Computed values

[DFT-PBE] orthorhombic Fe₂CoNi [Imm2, No. 44], (100) surface plane, 7.4 Å film: density of states within about 0.2 eV of the Fermi level = 0.910 states/eV per atom, spin polarisation near the Fermi level = -71.00 %, largest spin moment on one atom = 2.893 μB
[DFT-PBE] Heusler TiCo₂Sn [Fm3̄m, No. 225], (110) surface plane, 4.2 Å film: density of states within about 0.2 eV of the Fermi level = 0.905 states/eV per atom, largest spin moment on one atom = 0.003 μB
[LDA (VWN)] orthorhombic WMo [Cmmm, No. 65]: density of states within about 0.2 eV of the Fermi level = 0.548 states/eV per atom, mean Fermi velocity = 7.777 10⁵ m/s
[DFT-PBEsol] B33 ZrNi [Cmcm, No. 63], (001) surface plane, 6.1 Å film: density of states within about 0.2 eV of the Fermi level = 1.079 states/eV per atom
[LDA (VWN)] TaMo, (100) film, about 10 Å thick, with W for the outermost Ta: density of states within about 0.2 eV of the Fermi level = 1.587 states/eV per atom
[DFT (r2SCAN)] PtPdSi2 [Pmc21], (010) surface, 12.0 Å film: density of states within about 0.2 eV of the Fermi level = 0.458 states/eV per atom
[DFT (r2SCAN)] Pt2Mo-type VNi2 [Immm]: density of states within about 0.2 eV of the Fermi level = 0.776 states/eV per atom, mean Fermi velocity = 3.799 10⁵ m/s
[vdW-DF] TiSnS4 [P2/m], sheet, 3 layers (remark: doubtful): density of states within about 0.2 eV of the Fermi level = 0.152 states/eV per atom
[DFT-PBEsol] monoclinic TiW₄ [C2/m, No. 12], (100) surface plane, 12.8 Å film: density of states within about 0.2 eV of the Fermi level = 0.684 states/eV per atom
[DFT-PBEsol] orthorhombic TaNbP₂ [Pmm2, No. 25]: density of states within about 0.2 eV of the Fermi level = 0.108 states/eV per atom
[DFT (r2SCAN)] Pt3Hg [Pm-3m], (111) surface, 4.6 Å film: density of states within about 0.2 eV of the Fermi level = 1.243 states/eV per atom
[rSCAN] cubic Li₂CuGe [F4̄3m, No. 216], (110) surface plane, 8.5 Å film: density of states within about 0.2 eV of the Fermi level = 0.373 states/eV per atom